{"formula": "lanthanum tin oxide La₂SnO₂", "sg": "I4/mmm, #139", "xc": "DFT (r2SCAN)", "variation of reflectance R with polarisation at 633 nm [points]": 14, "mean imaginary relative permittivity ε″ due to interband transitions in the 800–2500 nm range": 1.0, "volume-normalized absorption cross-section of a small spherical particle in water, averaged over λ = 700–1350 nm [μm² per μm³]": 27.2, "volume-normalized absorption cross-section of a small spherical particle in water, averaged over λ = 400–700 nm [μm² per μm³]": 6.2}
{"formula": "La₃Pt₄Zn₄ intermetallic", "sg": "Immm, #71", "xc": "DFT (r2SCAN)", "density [g cm⁻³]": 10.78, "energy relative to competing phases [meV per atom]": -21, "cohesive energy of the solid [eV/atom]": 4.63, "DOS at E_F [per eV per atom]": 0.49}
{"formula": "Li₂IrIn₈ intermetallic", "sg": "P4/mmm, #123", "case": "(101)-oriented surface", "xc": "DFT (r2SCAN)", "specific surface energy [J/m²]": 0.62}
{"formula": "vanadium cobalt boride VCoB₃", "sg": "Cmcm, #63", "xc": "DFT (r2SCAN)", "TD-DFT reflectivity R at λ = 58.4 nm [%]": 37.9, "TD-DFT reflectivity R at λ = 30.4 nm [%]": 0.75, "inverse absorption coefficient α⁻¹ at 58.4 nm from time-dependent density functional theory [nm]": 5.9, "inverse absorption coefficient α⁻¹ at 30.4 nm from time-dependent density functional theory [nm]": 22.1}
{"formula": "hafnium gallium carbide HfGa₄C₄", "sg": "P-3m1, #164", "xc": "DFT (r2SCAN)", "density [g cm⁻³]": 7.59, "energy relative to competing phases [meV per atom]": 351, "cohesive energy of the solid [eV/atom]": 5.24, "DOS at E_F [per eV per atom]": 0.10}
{"formula": "hafnium zirconium nitride Hf₂ZrN₄", "sg": "Cmcm, #63", "xc": "r2SCAN with independent particles and HSE06's gap, where absorption reaches 1 per μm", "remark": "by direct transitions alone, 0.81 eV above the indirect gap", "photon energy at α = 1 × 10⁴ cm⁻¹ [eV]": 1.55}
{"formula": "Ga₄SnSb₂Se", "sg": "I-42m, #121", "xc": "r2SCAN+rVV10", "lattice thermal conductivity along the a axis at room temperature from the Boltzmann transport equation with r2SCAN [W/mK]": 11.65, "κ_lat,b (300 K, BTE, r2SCAN) [W/mK]": 11.65, "lattice contribution to the c-axis thermal conductivity at room temperature from Boltzmann transport theory at the r2SCAN level [W/mK]": 9.62, "r2SCAN BTE mean free path Λ_50 at 50% thermal conductivity accumulation at room temperature [nm]": 152.2, "average lattice thermal conductivity κ_L at room temperature without isotope scattering (Boltzmann transport equation, r2SCAN) [W/mK]": 11.17, "4-phonon to total scattering rate ratio τ_4ph⁻¹/τ_tot⁻¹ for heat-carrying modes at room temperature (r2SCAN with dispersion correction) [%]": 12.8}
{"formula": "Zr3Ni3Sb4", "sg": "I-43d", "xc": "hybrid DFT (HSE06)", "total magnetic moment per atom [μ_B/atom]": 0.00}
{"formula": "magnesium zirconium oxide Mg₃Zr₂O₇", "sg": "Cmcm, #63", "case": "(001)-oriented surface", "xc": "DFT (r2SCAN)", "IP [eV]": 6.02}
{"formula": "ScHf5Si4", "sg": "P4/m", "xc": "DFT (r2SCAN)", "density [g cm⁻³]": 9.64, "energy relative to competing phases [meV per atom]": 26, "cohesive energy of the solid [eV/atom]": 6.26, "DOS at E_F [per eV per atom]": 0.62}
{"formula": "LuIrSn intermetallic", "sg": "P-62m, #189", "case": "element: Sn", "xc": "DFT (r2SCAN)", "¹¹⁹Sn Δδ_IS (max − min over sites) [mm/s]": 0.00, "¹¹⁹Sn Mössbauer quadrupole splitting ΔE_Q [mm/s]": 0.56}
{"formula": "cesium indium oxide Cs₂In₄O₇", "sg": "P-31m, #162", "xc": "r2SCAN+rVV10", "compression modulus [GPa]": 108}
{"formula": "scandium tungsten oxide ScWO₄", "sg": "Cmmm, #65", "xc": "Boltzmann equation in r2SCAN+U", "wave-like tunneling fraction of the lattice thermal conductivity at room temperature from the Boltzmann transport equation with r2SCAN+U [%]": 2.00, "r2SCAN+U BTE mode-averaged phonon linewidth normalized by frequency at room temperature [%]": 1.60}
{"formula": "Zn2SeS", "sg": "P-4m2", "xc": "DFT (r2SCAN)", "maximum directional lattice thermal conductivity at room temperature from the Boltzmann transport equation with r2SCAN [W/mK]": 20.03}
{"formula": "ordered MgSe₀.₈S₀.₂", "sg": "Immm, #71", "xc": "DFT (r2SCAN)", "lattice thermal conductivity along the a axis at room temperature from the Boltzmann transport equation with r2SCAN [W/mK]": 6.34, "κ_lat,b (300 K, BTE, r2SCAN) [W/mK]": 5.60, "lattice contribution to the c-axis thermal conductivity at room temperature from Boltzmann transport theory at the r2SCAN level [W/mK]": 5.13, "r2SCAN BTE mean free path Λ_50 at 50% thermal conductivity accumulation at room temperature [nm]": 134.5, "average lattice thermal conductivity κ_L at room temperature without isotope scattering (Boltzmann transport equation, r2SCAN) [W/mK]": 5.77, "Γ_4ph/Γ_total of heat-carrying phonons at room temperature (r2SCAN, BTE) [%]": 11.5}
{"formula": "zinc-blende magnesium selenide", "xc": "hybrid DFT (HSE06)", "κ_lat (a axis, 300 K, HSE06 BTE) [W/mK]": 25.57, "κ_L along b at room temperature (BTE, HSE06) [W/mK]": 25.57, "lattice thermal conductivity along the c axis at room temperature (BTE, HSE06) [W/mK]": 25.57, "phonon MFP at 50% of cumulative κ_L at room temperature from the HSE06 Boltzmann transport equation [nm]": 87.2, "average isotopically pure lattice thermal conductivity at room temperature (BTE, HSE06) [W/mK]": 28.14, "4ph share of the total scattering rate of heat-carrying phonons at room temperature (HSE06 phonon BTE) [%]": 15.5}